Computed values

Mn6ZnGeC2 in P4/mmm, +1.5% uniaxial strain along [001], other dimensions held; DFT (PBE); density of states within about 0.2 eV of the Fermi level: 0.740 states/eV per atom; spin polarisation near the Fermi level: -40.27 %; largest spin moment on one atom: 1.684 μB